Calculated properties

* orthorhombic perovskite lanthanum gallate: r2SCAN r2SCAN Boltzmann-transport lattice thermal conductivity κ_l along the best-conducting direction at 600 K 2.90 W/m·K
* monoclinic LaTaO4 (P21/c), temperature: 600: r2SCAN r2SCAN Boltzmann-transport lattice thermal conductivity κ_l along the best-conducting direction at 600 K 2.52 W/m·K, isotope-pure κ_ph at T = 600 K, averaged over directions (BTE, r2SCAN) 1.84 W/m·K, r2SCAN BTE 4ph share of heat-carrying phonon scattering at T = 600 K 16.0 %, MFP below which phonons contribute 50% of κ_lat at 600 K (r²SCAN, BTE) 3.3 nm, phononic thermal conductivity κ_ph parallel to the crystallographic a axis at 600 K from the BTE at the r2SCAN level 1.34 W/m·K, b-axis lattice thermal conductivity at 600 K from the Boltzmann transport equation with r2SCAN 1.69 W/m·K
* orthorhombic Sr₂Sn (Pnma), temperature: 600: r2SCAN r2SCAN Boltzmann-transport lattice thermal conductivity κ_l along the best-conducting direction at 600 K 0.60 W/m·K, isotope-pure κ_ph at T = 600 K, averaged over directions (BTE, r2SCAN) 0.59 W/m·K, r2SCAN BTE 4ph share of heat-carrying phonon scattering at T = 600 K 16.0 %, MFP below which phonons contribute 50% of κ_lat at 600 K (r²SCAN, BTE) 5.5 nm, phononic thermal conductivity κ_ph parallel to the crystallographic a axis at 600 K from the BTE at the r2SCAN level 0.58 W/m·K, b-axis lattice thermal conductivity at 600 K from the Boltzmann transport equation with r2SCAN 0.59 W/m·K
* triclinic Cr₂SiO₅ (P-1), temperature: 600: r2SCAN (remark: without scattering by spins) r2SCAN Boltzmann-transport lattice thermal conductivity κ_l along the best-conducting direction at 600 K 15.74 W/m·K, isotope-pure κ_ph at T = 600 K, averaged over directions (BTE, r2SCAN) 14.00 W/m·K, phononic thermal conductivity κ_ph parallel to the crystallographic a axis at 600 K from the BTE at the r2SCAN level 14.82 W/m·K, b-axis lattice thermal conductivity at 600 K from the Boltzmann transport equation with r2SCAN 13.07 W/m·K, κ_ph ∥ c (600 K, BTE, r2SCAN) 14.01 W/m·K
* zeta-niobium pentoxide: r2SCAN r2SCAN Boltzmann-transport lattice thermal conductivity κ_l along the best-conducting direction at 600 K 4.58 W/m·K
* alpha-quartz SiO2 (P3221), temperature: 600: r2SCAN r2SCAN Boltzmann-transport lattice thermal conductivity κ_l along the best-conducting direction at 600 K 3.95 W/m·K, isotope-pure κ_ph at T = 600 K, averaged over directions (BTE, r2SCAN) 3.02 W/m·K, r2SCAN BTE 4ph share of heat-carrying phonon scattering at T = 600 K 39.0 %, MFP below which phonons contribute 50% of κ_lat at 600 K (r²SCAN, BTE) 2.0 nm, phononic thermal conductivity κ_ph parallel to the crystallographic a axis at 600 K from the BTE at the r2SCAN level 2.55 W/m·K, b-axis lattice thermal conductivity at 600 K from the Boltzmann transport equation with r2SCAN 2.55 W/m·K
* double perovskite strontium aluminum niobate, temperature: 600: r2SCAN r2SCAN Boltzmann-transport lattice thermal conductivity κ_l along the best-conducting direction at 600 K 4.51 W/m·K, isotope-pure κ_ph at T = 600 K, averaged over directions (BTE, r2SCAN) 4.52 W/m·K, r2SCAN BTE 4ph share of heat-carrying phonon scattering at T = 600 K 26.0 %, MFP below which phonons contribute 50% of κ_lat at 600 K (r²SCAN, BTE) 2.1 nm, phononic thermal conductivity κ_ph parallel to the crystallographic a axis at 600 K from the BTE at the r2SCAN level 4.51 W/m·K, b-axis lattice thermal conductivity at 600 K from the Boltzmann transport equation with r2SCAN 4.51 W/m·K
* tetragonal cesium hexatantalate (Cs₈Ta₆O₁₉) (I4/m), temperature: 600: r2SCAN r2SCAN Boltzmann-transport lattice thermal conductivity κ_l along the best-conducting direction at 600 K 0.43 W/m·K, isotope-pure κ_ph at T = 600 K, averaged over directions (BTE, r2SCAN) 0.41 W/m·K, r2SCAN BTE 4ph share of heat-carrying phonon scattering at T = 600 K 24.0 %, MFP below which phonons contribute 50% of κ_lat at 600 K (r²SCAN, BTE) 3.1 nm, phononic thermal conductivity κ_ph parallel to the crystallographic a axis at 600 K from the BTE at the r2SCAN level 0.39 W/m·K, b-axis lattice thermal conductivity at 600 K from the Boltzmann transport equation with r2SCAN 0.39 W/m·K